Ni₂SrSi₂ [I4/mmm, tetragonal], (101) slab, 11.2 Å thick film by DFT (LDA) -> electronic density of states near the Fermi level (within about 0.2 eV) 0.634 states/eV per atom
Al₂AuTi₃ [P4/mmm, tetragonal], (110) slab, 4.0 Å thick film by vdW-DF3-opt1 -> electronic density of states near the Fermi level (within about 0.2 eV) 1.869 states/eV per atom
Cu₂RuTa [I4/mmm, tetragonal], (100) slab, 5.4 Å thick film by r2SCAN+SOC -> electronic density of states near the Fermi level (within about 0.2 eV) 0.846 states/eV per atom
VAu3 [P4/nmm], (100) surface, 9.3 Å film by hybrid DFT (HSE06) -> electronic density of states near the Fermi level (within about 0.2 eV) 0.338 states/eV per atom
Hg₂U [P6/mmm, hexagonal], (101̄0) slab, 17.6 Å thick film by DFT (r2SCAN) -> electronic density of states near the Fermi level (within about 0.2 eV) 0.775 states/eV per atom, spin polarization around the Fermi energy 39.50 %, maximum spin magnetic moment on a single atom 3.278 Bohr magnetons
AlIrLa [Pnma, orthorhombic], (010) slab, 8.5 Å thick film by DFT-PBEsol -> electronic density of states near the Fermi level (within about 0.2 eV) 0.706 states/eV per atom
TaRh2 [Cmmm], (010) surface, 17.9 Å film by MVS -> electronic density of states near the Fermi level (within about 0.2 eV) 0.508 states/eV per atom
MgScNi [Cmcm], (001) surface, 7.5 Å film by mBEEF -> electronic density of states near the Fermi level (within about 0.2 eV) 0.871 states/eV per atom
PtFeHf₄ [P4/mcc, tetragonal], (101) slab, 6.3 Å thick film by DFT (r2SCAN) -> electronic density of states near the Fermi level (within about 0.2 eV) 0.962 states/eV per atom
ZnLaSi [P6₃/mmc, hexagonal], (112̄0) slab, 6.3 Å thick film by r2SCAN+rVV10 -> electronic density of states near the Fermi level (within about 0.2 eV) 0.566 states/eV per atom
Mg2Pd3Sb, (11-20) film, about 9 Å thick (on the ordered crystal's own axes) by DFT-PBEsol -> electronic density of states near the Fermi level (within about 0.2 eV) 0.347 states/eV per atom
Hf2CoN2 [I4/mmm], (001) surface, 11.6 Å film by rMS-RPBEl -> electronic density of states near the Fermi level (within about 0.2 eV) 0.379 states/eV per atom
Cu₉Ag [C2/m, monoclinic] by optPBE-vdW -> electronic density of states near the Fermi level (within about 0.2 eV) 0.290 states/eV per atom
ZnRh₄Sc₃ [R3̄m, rhombohedral], (101̄0) slab, 5.1 Å thick film by DFT (r2SCAN) -> electronic density of states near the Fermi level (within about 0.2 eV) 0.553 states/eV per atom
Sn₂Co, (100) surface slab, approximately 13 Å thick, with Ge on the outermost Sn sites by DFT-PBEsol -> electronic density of states near the Fermi level (within about 0.2 eV) 0.642 states/eV per atom
ordered Ta₀.₅Nb₀.₅W [Fm3̄m, cubic] by WC -> electronic density of states near the Fermi level (within about 0.2 eV) 0.687 states/eV per atom, mean Fermi velocity ⟨v_F⟩ 7.142 10⁵ m/s
Au2AgInSb [P3m1] by DFT (r2SCAN) -> electronic density of states near the Fermi level (within about 0.2 eV) 0.351 states/eV per atom
AuLaSi [P6̄m2, hexagonal], (112̄0) slab, 8.6 Å thick film by DFT (r2SCAN) -> electronic density of states near the Fermi level (within about 0.2 eV) 0.508 states/eV per atom
SnAuYCa [F4̄3m, cubic], (110) slab, 7.8 Å thick film by hybrid DFT (HSE06) (remark: doubtful) -> electronic density of states near the Fermi level (within about 0.2 eV) 0.167 states/eV per atom
BiAlS₂ [R3̄m, rhombohedral], (112̄0) slab, 8.7 Å thick film by DFT (r2SCAN) -> electronic density of states near the Fermi level (within about 0.2 eV) 0.214 states/eV per atom
Al₄Ni₂RhIr [R3̄m, rhombohedral], (112̄0) slab, 10.4 Å thick film by DFT (r2SCAN) -> electronic density of states near the Fermi level (within about 0.2 eV) 0.392 states/eV per atom
Au₂NiMg₄ [R3̄m, rhombohedral], (101̄0) slab, 5.2 Å thick film by rMS-RPBEl -> electronic density of states near the Fermi level (within about 0.2 eV) 0.475 states/eV per atom
WTaN [P31m, trigonal] by hybrid DFT (HSE06) -> electronic density of states near the Fermi level (within about 0.2 eV) 0.347 states/eV per atom
SnPd₂Ti [I4/mmm, tetragonal] by TM -> electronic density of states near the Fermi level (within about 0.2 eV) 0.528 states/eV per atom, mean Fermi velocity ⟨v_F⟩ 2.923 10⁵ m/s
Pd₃W [Pmmn, orthorhombic], (100) slab, 9.0 Å thick film by DFT-PBEsol -> electronic density of states near the Fermi level (within about 0.2 eV) 0.834 states/eV per atom
Mg2NbPd3 [P4/mmm], (101) surface, 14.1 Å film by DFT (r2SCAN) -> electronic density of states near the Fermi level (within about 0.2 eV) 0.512 states/eV per atom
Al₂Ag₄Mg [R3̄m, rhombohedral], (0001) slab, 13.9 Å thick film by DFT-PBEsol -> electronic density of states near the Fermi level (within about 0.2 eV) 0.281 states/eV per atom
AlHf₆As₂ [P6̄2m, hexagonal], (101̄0) slab, 18.8 Å thick film by DFT (r2SCAN) -> electronic density of states near the Fermi level (within about 0.2 eV) 0.615 states/eV per atom
CoRuMnV [F4̄3m, cubic], (110) slab, 6.2 Å thick film by r2SCAN+rVV10 (remark: doubtful) -> electronic density of states near the Fermi level (within about 0.2 eV) 0.813 states/eV per atom, spin polarization around the Fermi energy -28.79 %, maximum spin magnetic moment on a single atom 3.995 Bohr magnetons
In₂AuPd [P3̄m1, trigonal], (101̄0) slab, 10.9 Å thick film by r2SCAN+SOC -> electronic density of states near the Fermi level (within about 0.2 eV) 0.450 states/eV per atom
Ga₄Rh₅Mo [P4/mmm, tetragonal], (110) slab, 8.1 Å thick film by DFT (r2SCAN) -> electronic density of states near the Fermi level (within about 0.2 eV) 0.599 states/eV per atom
Cu₄CaP₂ [P4₂/mnm, tetragonal], (001) slab, 5.6 Å thick film by DFT-PBEsol -> electronic density of states near the Fermi level (within about 0.2 eV) 0.366 states/eV per atom